| crystal | symmetry | system | functional | remark | result |
|---|---|---|---|---|---|
| bixbyite indium oxide | #206 | F–H complex (F(i)–H(i)), charge +1, spin 1/2, about C1 symmetry, nucleus: In with 6 O at 2.09 to 2.24 Å, 2.24 Å from the atom with the most spin | DD-PBE0 on HSE06 geometries | the defect's images may have set the spin's place | quadrupole coupling eQVzz/h of ¹¹⁵In 204 MHz; net spin on the atom (in its Voronoi cell) -0.008 electrons |
| InGaZnO4 | P2/m | interstitial N, Ga and Zn ordered in rows, charge +2, spin 1/2, about Cs symmetry, nucleus: In with 6 O at 2.10 to 2.39 Å, 3.07 Å from the atom with the most spin, mean of 2 alike | DD-PBE0 on HSE06 geometries | the sign means little, as η is near 1 | quadrupole coupling eQVzz/h of ¹¹⁵In 196 MHz |